Simulation summary

When tetragonal Fe2UO6 (space group P4_2/mnm) (transition: Néel) is calculated with r2SCAN+U fit to orders, the Curie-Weiss temperature by the fit to orders is -516 K, the magnon bandwidth by the fit to orders is 45 meV and the magnon speed by the fit to orders is 14.8 km/s. When cubic Lu3AlO (space group Pm-3m) is calculated with PBE, the volume is 19.6 Å³/atom. When tetragonal CsBF4 (space group P4_2/nmc) is calculated with r²SCAN, the net magnetic moment is 0.00 μB/atom. When hexagonal LuCdAl (space group P-6m2) is calculated with r²SCAN, the formation energy is -0.38 eV/atom. When hexagonal NaSrP (space group P6_3/mmc) is calculated with r²SCAN, the theoretical band gap is 1.24 eV. When rhombohedral MgCN2 (space group R-3m) is calculated with r²SCAN, the density is 2.46 g/cm³, the energy above competing phases is -317 meV/atom and the cohesive energy is 5.48 eV/atom. We ran r²SCAN on hexagonal PuB2 (space group P6/mmm) and found that its theoretical band gap is 0.00 eV. When monoclinic KCu3Cd(CN)6 (space group C2) is calculated with r²SCAN, the formation energy is 0.19 eV/atom. When orthorhombic Bi2InO3I3 (space group Pmmn) is calculated with r2SCAN+rVV10, the formation energy is -1.16 eV/atom. When orthorhombic Pb2AlCl7 (space group Pmn2_1) is calculated with a learned potential, harmonic, on a structure that the potential relaxed and DFT didn't, the lowest optical phonon at Γ (negative if imaginary) by a learned potential is 23 cm⁻¹, the highest phonon at Γ without the LO shift by a learned potential is 525 cm⁻¹, the lowest phonon among the waves that double the cell (negative if imaginary) by a learned potential is 16 cm⁻¹, the most imaginary phonon (negative, or 0 if there is none) by a learned potential is 0 cm⁻¹, the top of the phonon spectrum by a learned potential is 528 cm⁻¹ and the mean phonon frequency by a learned potential is 158 cm⁻¹. We ran HSE06 on cubic LiScPdSn (space group F-43m) and found that its theoretical least direct gap is 1.18 eV and its density is 6.75 g/cm³. When tetragonal NaTlTe2 (space group I-42d) is calculated with PBE, the formation energy is -0.40 eV/atom. When triclinic BeNiF5 (space group P1) is calculated with r2SCAN+U, the density is 3.51 g/cm³ and the energy above competing phases is 30 meV/atom. When tetragonal CaAl4 (space group I4/mmm) is calculated with r²SCAN, the net magnetic moment is 0.00 μB/atom. When tetragonal TiCrSi (space group P4/nmm) is calculated with PBE, the formation energy is -0.53 eV/atom. We ran r²SCAN on orthorhombic La3Re2N7 (space group Cmmm) and found that its density is 8.76 g/cm³, its energy above competing phases is 201 meV/atom, its cohesive energy is 5.92 eV/atom and its states at Fermi level is 0.18 per eV per atom.